First-principles data

triclinic ZnSnC8O8N12H20Cl4 (P-1) | an optimally tuned hybrid (PBE-based) | tuned share of exact exchange at short range: 40.1 % | spread of the Wannier function that it's tuned on: 7.98 Å²
LN-type ZnSnO3 | an optimally tuned hybrid (PBE-based) | tuned share of exact exchange at short range: 24.4 % | spread of the Wannier function that it's tuned on: 0.96 Å²
orthorhombic CdAlAsSe (Pca21) | an optimally tuned hybrid (PBE-based) | tuned share of exact exchange at short range: 30.8 % | spread of the Wannier function that it's tuned on: 3.41 Å²
orthorhombic BaAg2SiS4 (I222) | an optimally tuned hybrid (PBE-based) | tuned share of exact exchange at short range: 29.9 % | spread of the Wannier function that it's tuned on: 2.40 Å²
tetragonal BaMgBiF (P4/nmm) | an optimally tuned hybrid (PBE-based) | tuned share of exact exchange at short range: 29.7 % | spread of the Wannier function that it's tuned on: 4.65 Å²
PbSb2O6-type CaSb2O6 (P-31m) | an optimally tuned hybrid (PBE-based) | tuned share of exact exchange at short range: 26.5 % | spread of the Wannier function that it's tuned on: 0.93 Å²
tetragonal BaCu2O2 (I41/amd) | an optimally tuned hybrid (PBE-based) | tuned share of exact exchange at short range: 25.8 % | spread of the Wannier function that it's tuned on: 1.16 Å²
β-GeS2 (P21/c) | an optimally tuned hybrid (PBE-based) | tuned share of exact exchange at short range: 32.3 % | spread of the Wannier function that it's tuned on: 1.91 Å²
hexagonal BiTeCl (P63mc) | an optimally tuned hybrid (PBE-based) | tuned share of exact exchange at short range: 27.0 % | spread of the Wannier function that it's tuned on: 4.56 Å²
rhombohedral GeAs2Te4 (R-3m) | an optimally tuned hybrid (PBE-based) | tuned share of exact exchange at short range: 20.5 % | spread of the Wannier function that it's tuned on: 4.60 Å²
α-GaGeTe | an optimally tuned hybrid (PBE-based) | tuned share of exact exchange at short range: 25.9 % | spread of the Wannier function that it's tuned on: 2.37 Å²
Sr8Cr7O28(SO4) (P1) | an optimally tuned hybrid (PBE-based) | tuned share of exact exchange at short range: 36.6 % | spread of the Wannier function that it's tuned on: 1.59 Å²